Simulation summary

Calculations on an isolated slab with 7 metal-atom layers built from bulk antipolar Pbca ZrO2 in the (210) orientation (indexing cell: 10.1 × 5.3 × 5.1 Å, adsorbates: none) with PBEsol on r2SCAN+rVV10 geometries (remark: not checked against measurements) yield a surface energy σ (mean of both faces) of 1.61 J m-2, an energy difference E − Em (m: bulk monoclinic P21/c phase) of 571.4 meV per cation, a ΔE_bulk of the parent phase relative to the m-phase (P21/c) of 41.0 meV per cation and a magnitude of the vacuum-level step across the film of 0.13 eV.

Calculations on a free-standing HfO2 slab (parent phase: cubic Fm-3m, orientation: (110), cation layers: 3) (adsorbate-free, no symmetry breaking allowed) with r2SCAN on r2SCAN+rVV10 geometries (remark: not checked against measurements; keeps its phase only while its symmetry is held) yield a surface energy σ (mean of both faces) of 1.96 J m-2, an energy difference E − Em (m: bulk monoclinic P21/c phase) of 1699.5 meV per cation and a magnitude of the vacuum-level step across the film of 0.00 eV.

Calculations on a free-standing Hf0.5Zr0.5O2 slab (parent phase: tetragonal P42/nmc, orientation: (112), cation layers: 8) (+1.5% equibiaxial strain, adsorbate-free, plane-by-plane Hf/Zr alternation, hkl relative to a 3.6 × 3.6 × 5.2 Å cell) with PBEsol on r2SCAN+rVV10 geometries (remark: not checked against measurements; it may have no barrier to the lower form; only metastable) yield a surface energy σ (mean of both faces, relative to the equally strained crystal) of 1.62 J m-2, a relative energy (unstrained monoclinic P21/c bulk taken as zero) of 599.3 meV per cation and a magnitude of the vacuum-level step across the film of 0.00 eV.

With r2SCAN+rVV10, we obtain for a freestanding anatase (I41/amd) TiO2 (001) slab with 6 cation layers (2×2 cell, with 1 × (O replaced by 2 Cl) on each face per 57 Å² cell) (remark: not checked against measurements) a surface energy σ (mean of both faces, relative to the crystal and free HCl and H2O at 0 K) of 0.83 J m-2, a reaction energy relative to the bare film per O replaced by 2 Cl, consuming HCl and releasing H2O (negative if favorable) of -1.876 eV, a magnitude of the vacuum-level step across the film of 0.00 eV and an ionization potential change ΔI compared with the bare slab (bulk valence band top to vacuum level, both faces averaged) of 1.33 eV.